DFT results

We ran PBE on the (100) surface of In2Sc3N5 (C2/m) (14.0 Å film) and found that its average distance from each atom to its closest neighbor is 2.199 angstrom, its film thickness (nucleus to nucleus) is 12.82 angstrom and its minimum nearest-neighbour distance is 2.008 angstrom. When the (100) surface of MoWSi4 (C2/m) (11.8 Å film) is calculated with PBE, the average distance from each atom to its closest neighbor is 2.569 angstrom, the film thickness (nucleus to nucleus) is 10.32 angstrom and the minimum nearest-neighbour distance is 2.531 angstrom.